formula; system; functional; remark; result
Ge(100)-(2×1) with one OH and one H per dimer, all OH on the same side of the dimer row; reaction O-H* + AlMe2(OiPr) → O-AlMe(OiPr)* + CH4 (first ligand exchange), 1.28 nm² cell; r2SCAN+rVV10; -; "zero-point correction to E_a from the adsorbed state -0.13 eV; ZPE(TS) − ZPE(separated reactants) -0.07 eV; ΔE_ZPE of adsorption, prior to reaction 0.06 eV; ZPE contribution to the overall reaction energy, with reactants and products both at infinite separation 0.01 eV"
Si(100)-(2×1) with a monolayer of hydrogen (one H on every dimerized Si); reaction Si-H* + Al2Me6 → Si-Al2Me5* + CH4 (ligand exchange on a hydrogen-ended surface), 1.18 nm² cell; r2SCAN+rVV10; -; "ΔE_ZPE for the forward barrier from the adsorbed state -0.04 eV; ΔZPE (separated reactants → transition state) -0.04 eV; ΔE_ZPE for reactant adsorption before reaction 0.00 eV; ΔE_ZPE of reaction, separated products minus separated reactants 0.04 eV"
hydroxylated α-Al₂O₃(0001), with 15.3 bridging OH per nm²; "reaction O-WF5* + H2O → O-WF4(OH)* + HF (co-reactant's ligand exchange; following O-H* + WF6 → O-WF5* + HF; the grafted W is bonded to one O of the surface), 1.37 nm² cell"; r2SCAN+rVV10; -; "ΔE_ZPE for the forward barrier from the adsorbed state -0.05 eV; ΔZPE (separated reactants → transition state) 0.04 eV; ΔE_ZPE for reactant adsorption before reaction 0.09 eV"
hydroxylated α-cristobalite SiO₂(101) with 4.9 single silanols per nm²; "reaction O-Y(C5H5)2* + O3 → O-Y(C5H5)(C5H5O3)* (oxidant's insertion; following O-H* + YCp3 → O-Y(C5H5)2* + CpH; the grafted Y is bonded to one O and one OH of the surface), 1.63 nm² cell"; r2SCAN+rVV10; -; "zero-point correction to E_a from the adsorbed state 0.00 eV; ZPE(TS) − ZPE(separated reactants) 0.06 eV; ΔE_ZPE of adsorption, prior to reaction 0.06 eV; zero-point energy correction to the reaction energy from the separated reactants to the product 0.12 eV"
otherwise clean AlN(101̄0) surface; "reaction N2H4(g) + H* → N2H3* + H2(g) (exchange with a surface group; the molecule's H atom bonds to the surface group's H atom, and the rest of the molecule stays on the surface) at a surface Al atom, 1.23 nm² cell"; r2SCAN+rVV10; "the saddle covers only a later part of the step; the saddle may be that of another motion"; "ΔE_ZPE for the forward barrier from the adsorbed state -0.14 eV; ΔZPE (separated reactants → transition state) -0.07 eV"
hydrogen-terminated (100) surface of Si₀.₅Ge₀.₅ (2×1 reconstruction, one H per dimer atom); reaction Si-H* + Ti(NMe2)4 → Si-Ti(NMe2)3* + HNMe2 (ligand exchange on a hydrogen-ended surface), 1.22 nm² cell; r2SCAN+rVV10; "one random arrangement of the alloy; the saddle covers only part of the step"; "zero-point correction to E_a from the adsorbed state -0.03 eV; ZPE(TS) − ZPE(separated reactants) -0.02 eV"
OH-covered a-Ta₂O₅ with 4.7 OH nm⁻²; "reaction O-H* + O-HfCl3* → (O)2HfCl2* + HCl (later ligand exchange; following O-H* + HfCl4 → O-HfCl3* + HCl; the grafted Hf is bonded to two O and one OH of the surface), 1.27 nm² cell"; r2SCAN+rVV10; one patch of a glass that a learned potential made; zero-point correction to the activation barrier -0.12 eV
β-Si₃N₄(0001) with respective NH₂ and NH surface densities of 6.0 and 6.0 nm⁻²; "reaction N-Si(NCO)3* + NH3 → N-Si(NCO)2(NH2)* + HNCO (co-reactant's ligand exchange; following N-H* + Si(NCO)4 → N-Si(NCO)3* + HNCO; the grafted Si is bonded to one NH of the surface), 1.50 nm² cell"; r2SCAN+rVV10; -; "ΔE_ZPE for the forward barrier from the adsorbed state -0.05 eV; ΔZPE (separated reactants → transition state) 0.04 eV; ΔE_ZPE for reactant adsorption before reaction 0.09 eV"
otherwise clean GaN(101̄0) surface; "reaction SiH4(g) + NH2* → NH(SiH3)* + H2(g) (exchange with a surface group; the molecule's Si atom gives one of its own H atoms to the leaving group, and takes the surface's) at a surface Ga atom, a neighbouring N bears H, 1.32 nm² cell"; r2SCAN+rVV10; "the reference surface relaxed to a lower form; the saddle covers only a later part of the step; the surface rearranged as it relaxed"; "ΔZPE of the activation barrier, relative to the path's initial state -0.28 eV; ZPE(TS) − ZPE(separated reactants) -0.21 eV"
monoclinic HfO₂(001) after amination, with 3.8 bridging NH₂ and 3.8 bridging OH per nm²; etch step *Hf + *OH + HBr(g) → *Hf-Br + H2O(g) (HBr turning OH into H2O), 1.06 nm² cell; r2SCAN+rVV10; "the path doesn't form the gaseous product; the surface is metastable, as it has a lower form"; "zero-point vibrational energy correction to the barrier from the adsorbed state -0.04 eV; ΔZPE of the transition state relative to the separated reactants 0.01 eV"
Ta(110) whose terrace holds 3.3 Cl atoms per nm²; etch step *TaOCl + *Cl → TaOCl2(g) (the Ta is an adatom, and takes Cl from the terrace), 1.23 nm² cell; r2SCAN+rVV10; -; zero-point correction to the activation barrier -0.01 eV
anatase TiO₂(001) with a terminal hydroxyl coverage of 4.7 OH/nm²; "reaction O-H* + O-TiI3* → (O)2TiI2* + HI (later ligand exchange; following O-H* + TiI4 → O-TiI3* + HI; the grafted Ti is bonded to one O and one OH of the surface), 1.28 nm² cell"; r2SCAN+rVV10; -; "zero-point correction to the activation barrier -0.08 eV; ZPE correction to the reaction energy, with separated products as the final state -0.16 eV"